DFT results

CuAu2TiSe4 (space group P-42m)
functional: r2SCAN+rVV10
cell volume per atom: 24.7 Å3/atom

Ti3Mo13 (space group Amm2)
functional: PBEsol+DMFT at 600 K with a fixed double counting, paramagnetic
energy gap from paramagnetic DMFT: 0.0 eV
effective mass enhancement from dynamical mean-field theory: 1.10
DMFT-calculated electronic heat capacity coefficient per f.u.: 24.0 mJ/(mol K²)
largest single-axis instantaneous local moment from dynamical mean-field theory: 1.75 Bohr magnetons
largest long-lived local moment along one axis in paramagnetic DMFT: 0.10 Bohr magnetons

Cs2ErInBr4Cl2 (space group P2_1/c)
functional: r2SCAN+rVV10
E_form: -1.99 eV atom⁻¹

MgV2O3 (space group I4/mmm)
functional: r2SCAN+U
mass per unit volume: 4.88 g cm⁻³
decomposition energy ΔE_d (compound minus competing phases): 17 meV atom⁻¹

LiCuO2 (space group C2/m)
functional: r2SCAN+U
modulus of elasticity in shear: 49 GPa
elastic modulus: 126 GPa

Mn2B5(11-2) surface (space group C2/m), without spin polarization
functional: DFT-PBEsol
surface energy: 2.69 J m-2

BaSiBi (space group C2/m)
functional: DFT (r2SCAN)
E_form: -0.65 eV atom⁻¹

Ni2Sc2O5 (space group P-1)
functional: r2SCAN+U
cell volume per atom: 10.1 Å3/atom